{"formula": "CuHV2O6", "sg": "R3", "xc": "PET-MAD-S 1.6 (machine-learned potential)", "lowest optical phonon at the zone centre (negative if imaginary) [cm⁻¹]": -1484}